First-principles data

Compound; Case; Theory; Remark; q_As (IAO, ground state) [e]
Al2O3/As-terminated In0.5Ga0.5As(001); "As atom (bonded to 1 H at 1.51 Å, 1 Al at 2.44 Å, 1 Ga at 2.53 Å and 1 In at 2.65 Å; bonded to the added H; 1.4 Å into the In0.5Ga0.5As from the interface) at a regular As-As bond with added H (charge +1; 1.4 Å into the In0.5Ga0.5As from the interface) in a stack"; hybrid DFT (HSE06); "one small model of the interface; the alloy is an ordered stand-in"; -0.12